According to r2SCAN meta-GGA, rhombohedral CaCoNi₂ (R-3m, No. 166) has an enthalpy of formation of -0.02 eV/atom.

At the r2SCAN meta-GGA level, tetragonal NdTc₂Si₂ (I4/mmm, No. 139) shows a D_calc of 7.39 g/cm3 and a density of states at the Fermi level of 0.819 per eV per atom.